{"compound": "Tl2Ag2GeTe4", "space_group": "#72", "method": "hybrid DFT (HSE06)", "computed band gap [eV]": 0.2}
{"compound": "Sc5PTe4", "space_group": "#166", "method": "r²SCAN+rVV10", "bulk modulus [GPa]": 74}
{"compound": "HfNb2B4 (112) surface", "space_group": "#71", "method": "DFT (r2SCAN)", "work function [eV]": 4.2}
{"compound": "MgFeGaO4", "space_group": "#74", "method": "r²SCAN, with faces that a learned potential relaxed and DFT didn't", "formation energy of a 5 nm particle, from slabs that a learned potential relaxed and DFT didn't [eV per atom]": -2.043}